According to r2SCAN meta-GGA, ordered CdZr₀.₅Ti₀.₅O₂S (I4mm) has an effective mass of electrons of 0.38 m₀.

According to DFT (PBE), ordered Cd₀.₄Hg₀.₂Zn₀.₄S (Cm) has an effective mass of electrons of 0.11 m₀.

At the rev-vdW-DF2 level, ordered W₀.₇₅Mo₀.₂₅Se₂ (Pmm2) (+1.6% uniaxial strain parallel to [100]) (remark: doubtful) shows an effective mass of electrons of 0.77 m₀.

At the DFT (PBEsol) level, ordered Sn₀.₂₅Si₀.₇₅O₂ (C2) (-1.2% isotropic strain within the (001) plane) shows an effective mass of electrons of 0.73 m₀.

At the PBE+D3(BJ) level, MgSnSeTe (R3m) shows an effective mass of electrons of 0.32 m₀.

At the DFT (PBE) level, ordered Ge₂.₅Sn₀.₅N₄ (Pm) (+1% isotropic strain within the (100) plane) shows an effective mass of electrons of 0.19 m₀.

According to DFT-LDA, CsCl-type TlBr (Pm3̄m) has an effective mass of electrons of 0.15 m₀. Experimentally, it has an electron mass of 0.5 m_e (cubic, polaron).

At the DFT (PBE) level, Al₅In₂As₅Sb₂ (R3m) (-2% isotropic strain within the (0001) plane) shows an effective mass of electrons of 0.05 m₀.

At the PBE+D3(BJ) level, InGa3Se3S (P3m1) (+2.4% biaxial strain in the (0001) plane, other dimensions held) shows an effective mass of electrons of 0.09 m₀.

According to DFT (PBEsol), InScYN₃ (C2/m) (pressure: 16 GPa) has an effective mass of electrons of 0.38 m₀.

At the GLLB-SC level, Zn₆S₅Se (P3m1) (-2% isotropic strain within the (0001) plane) shows an effective mass of electrons of 0.20 m₀.

At the mBJ level, Y₃Si₆N₁₁ (P4bm) (+2% strain along [001], no Poisson relaxation) shows an effective mass of electrons of 0.96 m₀.

At the MS2 level, ordered Sn₀.₂₅Ge₀.₅Si₀.₂₅O₂ (C2/m) (-0.5% isotropic strain within the (001) plane) shows an effective mass of electrons of 0.26 m₀.

According to DFT (PBE), ordered Ta₀.₅Nb₀.₅N (C2) (remark: doubtful) has an effective mass of electrons of 0.48 m₀.

At the r2SCAN meta-GGA level, CaKCO₃F (P6̄m2) (-1% isotropic strain within the (0001) plane) shows an effective mass of electrons of 0.61 m₀.

According to vdW-DF-cx, GeY₃SbS₇ (P3m1) has an effective mass of electrons of 0.39 m₀.

At the DFT (PBEsol) level, Ti₂ZrGeO₈ (P2) (+3% uniaxial strain parallel to [010]) shows an effective mass of electrons of 1.03 m₀.

At the DFT (PBE) level, Ti₂PbSrO₆ (Pmm2) ((010)-plane biaxial strain: -2.25%, cell clamped out of plane) (remark: doubtful) shows an effective mass of electrons of 0.61 m₀.

At the DFT (PBEsol) level, ordered AgTa₀.₅Nb₀.₅O₃ (R3) (+4.5% isotropic strain within the (0001) plane) (remark: doubtful) shows an effective mass of electrons of 0.75 m₀.

At the revPBE level, InCuPI (I2₁2₁2₁) (remark: doubtful: the differences between the cells may be largely numerical noise or rounding) shows an effective mass of electrons of 0.07 m₀.

According to vdW-DF-cx, PtLi₈O₆ (R3̄) (pressure: 2.5 GPa) has an effective mass of electrons of 3.20 m₀.

According to DFT-LDA, Li5CuCl6 (C2/m) has an effective mass of electrons of 0.51 m₀.

At the GLLB-SC level, K₂SeBr₆ (Fm3̄m) (-2% uniaxial strain parallel to [111]) (remark: doubtful) shows an effective mass of electrons of 0.40 m₀.

According to PBEsol+D3(BJ), Au₆Cs₄S₅ (P31m) (+4.5% isotropic strain within the (0001) plane) (remark: doubtful: it relaxed to a cell whose proportions differ from the given one's by over 8%) has an effective mass of electrons of 0.83 m₀.

According to DFT (PBEsol), Ga₃AlSc₂N₆ (P2/m) has an effective mass of electrons of 0.24 m₀.

At the TPSS level, TaInBa₂O₆ (P4/mmm) shows an effective mass of electrons of 0.46 m₀.

According to revPBE, c-BN (pressure: 1.5 GPa) has an effective mass of electrons of 0.39 m₀.

According to PBE+D4, Sr2SeSO2 (Cc) (+3% biaxial strain in the (001) plane) has an effective mass of electrons of 0.77 m₀.

At the DFT (PBE) level, löllingite-type RuAs₂ shows an effective mass of electrons of 0.73 m₀.

At the DFT (PBEsol) level, a two-dimensional structure of ordered Hf₀.₅Zr₀.₅Se₂ (remark: doubtful: the gap is so narrow that the bands may be inverted) shows an effective mass of electrons of 0.27 m₀.

At the r2SCAN meta-GGA level, AlB3N4 (Imm2) (at 4.5 GPa) (remark: doubtful) shows an effective mass of electrons of 0.82 m₀.

According to DFT (PBEsol), AlGa₂LuO₆ (Cm) has an effective mass of electrons of 0.31 m₀.